Calculated properties

wurtzite GaN (P63mc), Mn on Ga's site next to a vacancy of N, charge 0, spin 5/2, about Cs symmetry, nucleus: Ga with 4 N at 1.92 to 1.96 Å, 3.18 Å from the atom with the most spin, mean of 2 alike; HSE06 (remark: the isotropic part lacks core polarization); isotropic ⁶⁹Ga hyperfine coupling a 8.78 MHz; axial ⁶⁹Ga hyperfine coupling b (A∥ = a + 2b) 0.69 MHz